Computed values

1. aqueous half-reaction [WO(OH)4(H2O)]⁻ + H⁺ + e⁻ ⇌ [W(OH)5(H2O)]⁻: LC-ωPBE-D3(BJ)/SMD//B3LYP-D4 with no outer waters (remark: the same calculation in ωB97M-V/SMD missed its lab check; the method's mean absolute error on like measurements is 0.44 V) standard reduction potential vs SHE -1.17 V
2. aqueous half-reaction [Cu(C2H8N2)2(H2O)2]²⁺ + e⁻ ⇌ [Cu(C2H8N2)2]⁺ + 2 H2O, ligand, in any protonation state: ethylenediamine: LC-ωPBE-D3(BJ)/SMD//B3LYP-D4 with no outer waters and a literature proton hydration energy (remark: the same calculation in ωB97M-V/SMD missed its lab check; the method's mean absolute error on like measurements is 0.44 V) standard reduction potential vs SHE -0.16 V